First-principles data

Compound	Space group	System	Theory	Remark	Result
Ba2TiPbO6	P4/mmm, #123	-	PBEsol	without LO-TO splitting	top zone-centre optical mode 696 1/cm
Ba2TiSnO6	Fm-3m, #225	at 2 GPa	PBEsol	-	lowest optical-branch frequency at the BZ center (negative for an imaginary mode) 125.9 1/cm
Ca4ZnO5	I4/mmm, #139	+0.8% uniaxial strain along [001]	PBE	-	a-axis length 3.377 Å; c 23.68 Å; theoretical density 3.759 g/cm^3; average distance from each atom to its closest neighbor 2.281 Å; shortest Zn–neighbor distance in the first coordination shell 2.198 Å; longest Zn bond length in the first coordination shell 2.388 Å
ZrSSe	-	sheet, -1.5% biaxial strain in its plane	HSE06@PBE	-	theoretical energy band gap 1.51 eV
SrCaSn2O6	P4/mmm	-	PBEsol	-	ΔH_f -2.25 eV/atom
WCo2	P-3m1, #164	on the lattice of WMo2	LDA	-	DOS near E_F (about ±0.2 eV) 1.633 states/eV per atom; electron spin polarization in an energy window around E_F -38.45 %; largest on-site spin moment 0.950 μB
SiSn2GeO8	Cmm2, #35	-	PBE	-	average electron effective mass 0.21 m₀
BaSrZrTiO6	F-43m, #216	-2% biaxial strain in the (001) plane	r²SCAN	-	E_strain 13.75 meV atom⁻¹; ⟨σ_∥⟩ (tension positive) -8.242 GPa